| Formula | Symmetry | Method | Photon energy at which the direct absorption coefficient reaches 1 μm⁻¹ [eV] | Computed optical absorption onset relative to Eg [eV] | Photon energy at which the direct absorption coefficient reaches 10 μm⁻¹ [eV] | α_dir(589 nm) [per μm] | Ideal solar cell efficiency η (thickness L = 0.5 μm, direct absorption) [%] |
|---|---|---|---|---|---|---|---|
| Tl2CoMnCl6 | P-1 | r²SCAN+U shifted to the HSE06 gap | 4.05 | 0.08 | 4.64 | 0.00 | 0.0 |